At the DFT-r2SCAN level, the (103) surface of BaLa2Ta2N6 in I4/mmm (ending in N over La and N) shows an E$_{surf}$ of 1.04 J/m².
According to DFT-r2SCAN, the (100) face of Ir1 Nb1 Si1 in No. 62 (Nb termination above Ir) has an E$_{surf}$ of 3.21 J/m².
According to DFT-r2SCAN, the (010) surface of Sr2YRhO6 in P21/c (ending in O over O and Sr) has an E$_{surf}$ of 1.24 J/m².
At the r2SCAN+rVV10 level, the (010) face of Ba1 Ca1 S4 Si1 in No. 11 (half a layer of S termination above BaCaSiS$_2$) shows an E$_{surf}$ of 0.47 J/m².
At the DFT-r2SCAN level, the (100) face of Ba1 S6 Y4 in No. 63 (Ba1 S6 Y4 termination above Ba1 S6 Y4) shows an E$_{surf}$ of 0.92 J/m².
At the DFT-r2SCAN level, the (100) face of Rh1 Ru1 Sn1 Zn1 in No. 216 (half a layer of ZnSn termination above RuRh) shows an E$_{surf}$ of 2.21 J/m².
At the DFT-r2SCAN level, the (10$\bar{2}$) face of Lu1 O9 Ta3 in No. 11 (2 O termination above 2 O and O) shows an E$_{surf}$ of 0.95 J/m².
At the DFT-r2SCAN level, the (100) face of Fe1 Ga1 Mn1 in No. 62 (Mn termination above Fe) shows an E$_{surf}$ of 1.67 J/m².